DFT results

the gas-phase reaction Se(iBu)2 → Se(iBu) + iBu was studied in PBE0-D3(BJ), where its reactant Se-C distance to the leaving group equals 1.951 angstrom, its cumulative Wiberg-Mayer bond order of the leaving ligand to the remaining fragment equals 0.99, its relaxed force constant (1/compliance constant) of the scissile bond equals 248 N/m, its atoms-in-molecules (AIM) charge on the leaving ligand in the reactant equals -0.07 e and its De to unrelaxed fragments equals 311 kJ/mol.

Within PBE0-D3(BJ), the gas-phase reaction SeEtCl → SeCl + Et is found to have a reactant Se-C distance to the leaving group of 1.944 angstrom, a cumulative Wiberg-Mayer bond order of the leaving ligand to the remaining fragment of 0.99, a relaxed force constant (1/compliance constant) of the scissile bond of 239 N/m, an atoms-in-molecules (AIM) charge on the leaving ligand in the reactant of -0.01 e and a De to unrelaxed fragments of 302 kJ/mol.

the gas-phase reaction SeMeEt → SeMe + Et was studied in PBE0-D3(BJ), where its reactant Se-C distance to the leaving group equals 1.951 angstrom, its cumulative Wiberg-Mayer bond order of the leaving ligand to the remaining fragment equals 0.99, its relaxed force constant (1/compliance constant) of the scissile bond equals 249 N/m, its atoms-in-molecules (AIM) charge on the leaving ligand in the reactant equals -0.07 e and its De to unrelaxed fragments equals 306 kJ/mol.

the gas-phase reaction SeHMe → SeH + Me was studied in PBE0-D3(BJ), where its reactant Se-C distance to the leaving group equals 1.948 angstrom, its cumulative Wiberg-Mayer bond order of the leaving ligand to the remaining fragment equals 1.02, its relaxed force constant (1/compliance constant) of the scissile bond equals 259 N/m, its atoms-in-molecules (AIM) charge on the leaving ligand in the reactant equals -0.06 e and its De to unrelaxed fragments equals 319 kJ/mol.